1. non-crystalline In–Ga–Zn oxide with [In]:[Ga]:[Zn] = 5:1:3, O atom (bonded to 4 In; 3.39 Å from the defect) at interstitial H (charge +1; as a hydroxyl; nearest metals Zn at 2.4 Å, In at 2.7 Å, Ga at 2.8 Å, In at 2.8 Å and Zn at 3.0 Å): r2SCAN (remark: not checked against measurements; a learned potential made the glass; without the cell's charged background, about 0.2 eV higher per unit of positive charge; with the core hole its sign may differ) initial-state O 1s binding-energy shift (relative to its element's mean in the defect-free film) 0.27 eV, initial-state O 1s binding-energy shift (relative to the same atom without the defect) -0.13 eV
2. InGaZnO<sub>4</sub> (amorphous, low density, 5.24 g/cm³), O atom (bonded to 2 In, 1 Ga and 1 Zn; 2.78 Å from the defect) at an O vacancy holding one H (charge +1; as H on metal; the missing O was bonded to 1 In, 1 Ga and 1 Zn; nearest metals Zn at 1.8 Å, In at 2.0 Å, Ga at 2.8 Å, Zn at 3.0 Å and Zn at 3.3 Å): LAK on r²SCAN geometries (remark: such values missed their lab check; a learned potential made the glass; the structure isn't a minimum in HSE06) quadrupole coupling C_Q of ¹⁷O 3.11 MHz